We ran DFT-r2SCAN on LiZr2Pd2 (I4/mmm) and found that its density is 7.62 g/cc, its formation energy with respect to competing phases is 2 meV per atom, its cohesive energy of the solid is 4.78 eV/atom and its total density of states (TDOS) at EF is 0.31 per eV per atom. We ran DFT-r2SCAN on Cu3Ga (Pmmn) and found that its density is 8.91 g/cc, its formation energy with respect to competing phases is -3 meV per atom, its cohesive energy of the solid is 3.73 eV/atom and its total density of states (TDOS) at EF is 0.30 per eV per atom. When LuFe4P2 (P42/mnm) is calculated with DFT-r2SCAN, the density is 8.10 g/cc, the formation energy with respect to competing phases is 35 meV per atom, the cohesive energy of the solid is 4.88 eV/atom and the total density of states (TDOS) at EF is 0.53 per eV per atom. When PdZr2N3 (P21/m) is calculated with DFT-r2SCAN, the density is 6.73 g/cc, the cohesive energy of the solid is 6.25 eV/atom and the total density of states (TDOS) at EF is 0.12 per eV per atom.